DFT results

AlB2-type vanadium diboride (space group P6/mmm), biaxially strained by -3% in the (0001) plane, cell otherwise fixed by DFT-PBE (remark: without LO-TO splitting) => highest Γ-point phonon frequency 1036 1/cm
cubic hafnium oxide by DFT (LDA) => unit-cell edge length a 4.985 angstrom, ρ_calc 11.29 g/cm3, average distance from each atom to its closest neighbor 2.159 angstrom, closest interatomic contact involving hafnium 2.159 angstrom [experiment: a = 5.125 Å (cubic), density = 10.3 g/cm³ (fluorite, high-temperature phase)]